First-principles data

Formula; Space group; Case; Method; Substitution energy E_sub [eV]
K2Mo3As3; P-6m2, no. 187; W_Mo (site 2 of 2), 1 in 12; DFT-PBEsol; 0.32
bismuth tantalate; Pnc2, no. 30; Sn_Bi, 1 in 4; DFT-HSE06; 0.48
Hf2ZrIr9; P4/mmm, no. 123; Ta_Hf, 1 in 4; SOGGA; 0.28
Pd5AgSi; P4/mmm, no. 123; Cd_Ag, 1 in 4; DFT-PBEsol; -0.97